{"compound": "ordered TiS1.5Se0.25Te0.25", "space_group": "P3m1, No. 156", "method": "r2SCAN+rVV10", "DOS within ~0.4 eV of E_F [states/eV per atom]": 0.325}
{"compound": "Li2MnSiSe4", "space_group": "I-42m", "system": "+2.25% biaxial strain in the (001) plane", "method": "DFT-HSE06", "volume per atom [Å³ per atom]": 24}